Calculated properties

- amorphous InGaZnO4 (a-InGaZnO4), O atom (bonded to 1 Ga and 3 Zn; 3.99 Å from the defect) at an O vacancy holding two H (charge 0; as two H on metals; the missing O was bonded to 3 In and 1 Zn; nearest metals In at 1.8 Å, Zn at 2.0 Å, In at 2.2 Å, In at 2.6 Å and Ga at 3.5 Å): HSE06 on r²SCAN geometries (remark: such values missed their lab check; a learned potential made the glass; includes a lasting rearrangement of the glass) quadrupole coupling C_Q of ¹⁷O -3.67 MHz
- In-Ga-Zn oxide (amorphous, 1:3:2 metal atomic ratio), O atom (neighbours Ga at 1.84 Å (which has 4 O), In at 2.03 Å (5 O), Zn at 2.13 Å (5 O); 2.58 Å from the defect) at interstitial H (charge -1; as H on metal; nearest metals Zn at 1.7 Å, In at 1.8 Å, Ga at 2.8 Å, In at 3.2 Å and Zn at 3.2 Å): LAK on r²SCAN geometries (remark: such values missed their lab check; a learned potential made the glass; the structure isn't a minimum in HSE06; usually not the lowest form at this charge) quadrupole coupling C_Q of ¹⁷O 2.48 MHz, field-gradient asymmetry η 0.80